First-principles data

## CaAg2Te2 (space group #164)
r2SCAN+rVV10 results
volume: 27.1 Å³/atom

## Ta2AuB (space group #63)
r²SCAN results
density: 16.49 g/cm³
energy above competing phases: 75 meV/atom
cohesive energy: 6.82 eV/atom
states at Fermi level: 0.48 per eV per atom

## TaSiS (space group #129), (0 0 1) facet
r²SCAN results
work function: 4.61 eV

## Mg2RhSnSbO8 (space group #5), (1 0 0) facet, slab: large
the study of adsorption in HSE06+D4 (starting from r2SCAN's structures) results
adsorption energy of OH by HSE06+D4: 1.75 eV

## VCu7P4 (space group #215)
r²SCAN results
shear modulus: 57 GPa
Young's modulus: 150 GPa

## CoFeV5N7 (space group #156)
r²SCAN results
bulk modulus: 290 GPa

## Mg4Ag11Be (space group #38)
r²SCAN results
formation energy: -0.07 eV/atom

## CsSc13In12Hf5Se36 (space group #10)
r2SCAN+rVV10 results
flatness of the equilibrium shape: 3.04
share of the equilibrium shape on its main form of face: 62 %

## LiLaPd6B (space group P4/nmm)
r²SCAN results
formation energy: -0.63 eV/atom

## MgCd2O3 (space group #164)
r²SCAN results
shear modulus: 67 GPa
Young's modulus: 174 GPa

## Sr7Mg5Si8O28 (space group #1)
r²SCAN results
electronic permittivity: 2.70
lowest optical vibration at Γ: 59 cm⁻¹
highest vibration at Γ, with the longitudinal shift: 1092 cm⁻¹

## ZnGa2Se4 (space group #5)
the study of doping limits (r2SCAN+rVV10, against HSE06's band edges) results
p-type doping limit above the valence-band top: 0.85 eV
n-type doping limit below the conduction-band bottom: 0.73 eV
lower doping limit: 0.73 eV

## Hf3Os2InBi (space group #139)
r²SCAN results
formation energy: -0.51 eV/atom

## Zr3O3N2 (space group #2)
r²SCAN results
bulk modulus: 151 GPa

## CsCdBr3 (space group #221)
r²SCAN results
magnetic moment: 0.00 μB/atom

## NiTi(PO4)2 (space group #58)
r2SCAN+U results
energy of a vacancy of O in a face: 3.23 eV

## Rb5CoSe4 (space group #36)
r2SCAN+rVV10 results
formation energy: -1.04 eV/atom

## PtAuSn2 (space group P-3m1)
r2SCAN+rVV10 results
bulk modulus: 118 GPa

## SmWN3 (space group #33)
HSE06 results
density: 10.16 g/cm³
energy above competing phases: -26 meV/atom

## HgIn2O4 (space group #227)
QSGW with the vertex results
band gap by QSGW with the vertex: 2.69 eV
least direct gap by QSGW with the vertex: 2.73 eV

## orthorhombic MgB12C2, (1 0 1) facet
r²SCAN results
ionization potential: 3.69 eV

## ZnBe4Se4S (space group #4)
r2SCAN+rVV10 results
electrons' least distance to the next band, among the states near their edge: 0.07 eV
electron mass in the lightest direction: 0.34 mₑ
electron mass in the heaviest direction: 1.19 mₑ
distance from the electrons' edge to the other spin's: 0.00 eV
electrons' distance to the next band at their edge: 0.40 eV
holes' least distance to the next band, among the states near their edge: 0.01 eV

## Cu4Te2SCl (space group #121)
r²SCAN results
density: 5.60 g/cm³
energy above competing phases: 12 meV/atom
cohesive energy: 3.31 eV/atom
states at Fermi level: 0.43 per eV per atom

## Y2Mg3ONSe3Br (space group #11), (2 0 3) facet
r2SCAN+rVV10 results
surface energy: 0.77 J/m2

## BaSnN2 (space group R-3m)
HSE06 results
theoretical band gap: 1.80 eV

## ThTiO4 (space group #88)
GGA-PBEsol results
volume: 12.8 Å³/atom

## stibnite Sb2S3 (space group Pnma)
r2SCAN+rVV10 results
shear modulus: 17 GPa
Young's modulus: 42 GPa

## CsV6Sb6 (space group #12)
r2SCAN+rVV10 results
volume: 23.3 Å³/atom

## LiZn2PCl2 (space group I-4m2)
HSE06 results
magnetic moment: 0.00 μB/atom

## α-Ga2O3 (space group #167)
DD-RSH-CAM with spin-orbit coupling results
theoretical band gap: 5.88 eV
experiment: band gap = 5.1 eV (α, corundum)

## SrC2 (space group #131)
HSE06 with spin-orbit coupling where it matters, at 300 K results
density-of-states mass of the electrons in HSE06: 0.48 mₑ

## pyrochlore Pb2Os2O7, (1 1 1) facet
r²SCAN results
work function: 4.29 eV